Computed values

1. Si2CGe in Cm, (010) surface, 5.1 Å film: DFT-PBEsol mean NN distance 1.991 angstrom, z<sub>max</sub> − z<sub>min</sub> of the slab's atomic positions 4.562 angstrom, minimum atomic pair distance r<sub>min</sub> 1.789 angstrom
2. BeHgZnTe<sub>3</sub>(010) surface in Cm, No. 8, 8.5 Å film: DFT (r2SCAN) mean NN distance 2.513 angstrom, z<sub>max</sub> − z<sub>min</sub> of the slab's atomic positions 7.041 angstrom, minimum atomic pair distance r<sub>min</sub> 2.383 angstrom
3. fct CoPt(110) surface, 5.6 Å film: DFT-PBEsol mean NN distance 2.588 angstrom, z<sub>max</sub> − z<sub>min</sub> of the slab's atomic positions 3.732 angstrom, minimum atomic pair distance r<sub>min</sub> 2.567 angstrom
4. WC-type molybdenum phosphide(11-20) surface, 9.7 Å film: DFT-PBE mean NN distance 2.428 angstrom, z<sub>max</sub> − z<sub>min</sub> of the slab's atomic positions 8.403 angstrom, minimum atomic pair distance r<sub>min</sub> 2.379 angstrom